Computed values

Compound  Symmetry  Method  Remark  Formation energy referenced to the Fd-3m phases of SnS2 and SnSe2 [meV/atom]
Sn2SeS3  R-3m  PBE  -  2.426
Sn4SeS7  #160  r²SCAN  doubtful: it includes the strain energy of another functional's geometry  2.775
SnSeS  Imma  PBE  doubtful: it includes the strain energy of another functional's geometry  1.092